{"formula": "wurtzite AlN", "case": "B substituting for Al (B_Al), charge +1, spin 1/2, about Cs symmetry, nucleus: Al with 4 N at 1.87 to 1.90 Å, 1.9 Å from the atom with the most spin", "xc": "HSE06", "remark": "the isotropic part lacks core polarization", "principal ²⁷Al hyperfine coupling of smallest magnitude [MHz]": -22.0, "aluminum-27 A-tensor principal value ranked second by magnitude [MHz]": -25.8, "²⁷Al principal hyperfine constant A_ii (largest in magnitude) [MHz]": -26.5}
{"formula": "corundum (Al2O3)", "case": "N substituting for O (N_O), charge +2, spin 1/2, about C1 symmetry, nucleus: Al with 6 O at 1.84 to 2.04 Å, 2.88 Å from the atom with the most spin", "xc": "HSE06", "remark": "the isotropic part lacks core polarization", "principal ²⁷Al hyperfine coupling of smallest magnitude [MHz]": 10.9, "aluminum-27 A-tensor principal value ranked second by magnitude [MHz]": 11.7, "²⁷Al principal hyperfine constant A_ii (largest in magnitude) [MHz]": 17.5}
{"formula": "beta-Ga2O3", "case": "O–Al defect pair (O_i–Al_Ga), charge +1, spin 1/2, on the Ga site with 6 O at a mean 2.00 Å, about C1 symmetry, nucleus: Al with 6 O at 1.84 to 1.98 Å, part of the defect, 1.91 Å from the atom with the most spin", "xc": "HSE06", "remark": "the isotropic part lacks core polarization", "principal ²⁷Al hyperfine coupling of smallest magnitude [MHz]": -2.91, "aluminum-27 A-tensor principal value ranked second by magnitude [MHz]": -7.49, "²⁷Al principal hyperfine constant A_ii (largest in magnitude) [MHz]": -7.76}
{"formula": "α-quartz SiO2", "case": "Al substituting for Si (Al_Si), charge 0, spin 1/2, about C1 symmetry, nucleus: Al with 4 O at 1.69 to 1.83 Å, part of the defect, 1.83 Å from the atom with the most spin", "xc": "HSE06", "remark": "HSE06, which gave the structure, may spread the hole too far; the isotropic part lacks core polarization", "principal ²⁷Al hyperfine coupling of smallest magnitude [MHz]": -21.9, "aluminum-27 A-tensor principal value ranked second by magnitude [MHz]": -23.9, "²⁷Al principal hyperfine constant A_ii (largest in magnitude) [MHz]": -24.4}
{"formula": "diamond cubic Si", "sg": "Fd-3m", "case": "Al on Si's site next to Pt on Si's site, charge 0, spin 1/2, about C1 symmetry, nucleus: Al with 3 Si at 2.43 to 2.45 Å and 1 Pt at 2.44 Å, part of the defect, 3.86 Å from the atom with the most spin", "xc": "HSE06", "remark": "the isotropic part lacks core polarization", "principal ²⁷Al hyperfine coupling of smallest magnitude [MHz]": -13.7, "aluminum-27 A-tensor principal value ranked second by magnitude [MHz]": -14.9, "²⁷Al principal hyperfine constant A_ii (largest in magnitude) [MHz]": -16.8}